{"formula": "complex formation equilibrium [Co(H₂O)₆]³⁺ + C₃H₂O₄²⁻ ⇄ [Co(C₃H₂O₄)(H₂O)₄]⁺ + 2 H₂O in aqueous medium", "case": "ligand, in any protonation state: malonate", "xc": "r²SCAN-D4/SMD//B3LYP-D4 with 12 explicit outer waters", "remark": "the same calculation in ωB97M-V/SMD missed its lab check; the method's mean absolute error on like measurements is 1.9 log units; a structure keeps a stray imaginary mode", "log K for binding at 25 °C": 16.2}
{"formula": "ligand substitution [Cd(H₂O)₇]²⁺ + C₃H₂O₄²⁻ ⇄ [Cd(C₃H₂O₄)(H₂O)₆]⁰ + H₂O in aqueous medium", "case": "ligand, in any protonation state: malonate", "xc": "ωB97M-V/SMD//B3LYP-D4 with no outer waters", "remark": "this method missed its lab check; the method's mean absolute error on like measurements is 8.1 log units", "log K for binding at 25 °C": 8.6, "Δ_rG⦵(25 °C) [kJ mol⁻¹]": -48.9}
{"formula": "NH₃ binding to [In(NH₃)₃(H₂O)₃]³⁺ in water (giving [In(NH₃)₄(H₂O)₂]³⁺ + H₂O)", "xc": "ωB97M-V/SMD//B3LYP-D4 with no outer waters", "remark": "this method missed its lab check; the method's mean absolute error on like measurements is 8.1 log units", "log K for binding at 25 °C": 6.2, "Δ_rG⦵(25 °C) [kJ mol⁻¹]": -35.2}
{"formula": "NH₃ binding to [In(NH₃)(H₂O)₅]³⁺ in water (giving [In(NH₃)₂(H₂O)₄]³⁺ + H₂O)", "xc": "ωB97M-V/C-PCM//B3LYP-D4 with no outer waters", "remark": "the same calculation in ωB97M-V/SMD missed its lab check", "log K for binding at 25 °C": 8.2}
{"formula": "substitution of C₃H₃N₂⁻ for H₂O in aqueous [Ru(H₂O)₆]³⁺ to form [Ru(C₃H₄N₂)(OH)(H₂O)₄]²⁺", "case": "ligand, in any protonation state: imidazole", "xc": "r²SCAN-D4/SMD//B3LYP-D4 with 12 explicit outer waters", "remark": "the same calculation in ωB97M-V/SMD missed its lab check; the method's mean absolute error on like measurements is 1.9 log units", "log K for binding at 25 °C": 27.3}
{"formula": "aqueous equilibrium [GaCl5]²⁻ + Cl⁻ ⇌ [GaCl6]³⁻", "xc": "ωB97M-V/SMD//B3LYP-D4 with no outer waters", "remark": "this method missed its lab check; the method's mean absolute error on like measurements is 8.1 log units", "log K for binding at 25 °C": -9.4, "Δ_rG⦵(25 °C) [kJ mol⁻¹]": 53.7}
{"formula": "aqueous complex formation ([Mg(H₂O)₆]^2+ + C₂H₆O₇P₂^2- = [Mg(C₂H₆O₇P₂)(H₂O)₄] + 2 H₂O)", "case": "ligand, in any protonation state: 1-hydroxyethane-1,1-diphosphonate", "xc": "PBE0-D3(BJ)/SMD//B3LYP-D4 with 12 explicit outer waters", "remark": "the same calculation in ωB97M-V/SMD missed its lab check; the method's mean absolute error on like measurements is 2.2 log units", "log K for binding at 25 °C": 8.1}
{"formula": "C₃H₄N₂ binding to [Bi(H₂O)₈]³⁺ in water (giving [Bi(C₃H₄N₂)(H₂O)₇]³⁺ + H₂O)", "case": "ligand, in any protonation state: pyrazole", "xc": "ωB97M-V/SMD//B3LYP-D4 with 12 explicit outer waters", "remark": "this method missed its lab check; the method's mean absolute error on like measurements is 1.8 log units", "log K for binding at 25 °C": 3.4, "Δ_rG⦵(25 °C) [kJ mol⁻¹]": -19.3}
{"formula": "aqueous equilibrium [TeCl5]⁻ + Cl⁻ ⇌ [TeCl6]²⁻", "xc": "ωB97M-V/SMD//B3LYP-D4 with 12 explicit outer waters", "remark": "this method missed its lab check; the method's mean absolute error on like measurements is 1.8 log units", "log K for binding at 25 °C": -0.1, "Δ_rG⦵(25 °C) [kJ mol⁻¹]": 0.5}
{"formula": "aqueous equilibrium [Ni(H2O)6]²⁺ + C2H4O7P2⁴⁻ ⇌ [Ni(C2H4O7P2)(H2O)4]²⁻ + 2 H2O", "case": "ligand, in any protonation state: 1-hydroxyethane-1,1-diphosphonate", "xc": "r²SCAN-D4/SMD//B3LYP-D4 with 12 explicit outer waters", "remark": "the same calculation in ωB97M-V/SMD missed its lab check; the method's mean absolute error on like measurements is 1.9 log units", "log K for binding at 25 °C": 13.5}
{"formula": "aqueous-phase equilibrium with reactants [Cu(H₂O)₄]⁺ + C₅H₅N and products [Cu(C₅H₅N)(H₂O)₂]⁺ + 2 H₂O", "case": "ligand, in any protonation state: pyridine", "xc": "PBE0-D3(BJ)/SMD//B3LYP-D4 with no outer waters", "remark": "the same calculation in ωB97M-V/SMD missed its lab check; the method's mean absolute error on like measurements is 8.8 log units", "log K for binding at 25 °C": 6.7}
{"formula": "the aqueous equilibrium [Cu(H2O)6]²⁺ + C7H4O3²⁻ ⇌ [Cu(C7H4O3)(H2O)4] + 2 H2O", "case": "ligand, in any protonation state: salicylate", "xc": "r²SCAN-D4/SMD//B3LYP-D4 with no outer waters", "remark": "the same calculation in ωB97M-V/SMD missed its lab check; the method's mean absolute error on like measurements is 8.8 log units", "log K for binding at 25 °C": 28.4}
{"formula": "the aqueous equilibrium [Fe(H2O)6]³⁺ + CH4N2S ⇌ [Fe(CH4N2S)(H2O)5]³⁺ + H2O", "case": "ligand, in any protonation state: thiourea", "xc": "PBE0-D3(BJ)/SMD//B3LYP-D4 with 12 explicit outer waters", "remark": "the same calculation in ωB97M-V/SMD missed its lab check; the method's mean absolute error on like measurements is 2.2 log units; a structure keeps a stray imaginary mode", "log K for binding at 25 °C": 0.6}
{"formula": "the aqueous equilibrium [Hg(H2O)6]²⁺ + C5H7O2⁻ ⇌ [Hg(C5H7O2)(H2O)]⁺ + 5 H2O", "case": "ligand, in any protonation state: acetylacetonate", "xc": "ωB97M-V/SMD//B3LYP-D4 with no outer waters", "remark": "this method missed its lab check; the method's mean absolute error on like measurements is 8.1 log units", "log K for binding at 25 °C": 21.0, "Δ_rG⦵(25 °C) [kJ mol⁻¹]": -119.7}
{"formula": "formation of [Zn(C₃H₂O₄)₂(H₂O)]²⁻ from [Zn(C₃H₂O₄)(H₂O)₄] and C₃H₂O₄²⁻ with release of 3 H₂O in aqueous solution", "case": "ligand, in any protonation state: malonate", "xc": "PBE0-D3(BJ)/SMD//B3LYP-D4 with 12 explicit outer waters", "remark": "the same calculation in ωB97M-V/SMD missed its lab check; the method's mean absolute error on like measurements is 2.2 log units", "log K for binding at 25 °C": 3.6}
{"formula": "the aqueous equilibrium [Cu(H2O)4]⁺ + C2H2N3⁻ ⇌ [Cu(C2H2N3)(H2O)] + 3 H2O", "case": "ligand, in any protonation state: 1,2,3-triazole", "xc": "LC-ωPBE-D3(BJ)/SMD//B3LYP-D4 with no outer waters", "remark": "the same calculation in ωB97M-V/SMD missed its lab check; the method's mean absolute error on like measurements is 8.8 log units", "log K for binding at 25 °C": 14.8}